Simulation summary

transition state for protolytic elimination of CH4 from Ti(CH3)Cl3 + (CH3)2NNH2 to form Ti(CH3N(CH3)NH)Cl3 in the gas phase, singlet path by ωB97X-D3(BJ) => bond-breaking Ti···C distance 2.33 angstrom, Mayer bond order (MBO) of the Ti–C bond being broken 0.69, bond-breaking H···N distance 1.20 angstrom, Mayer bond order (MBO) of the H–N bond being broken 0.45, length of the forming Ti–N bond 2.05 angstrom, Mayer bond index for the forming Ti-N bond 0.98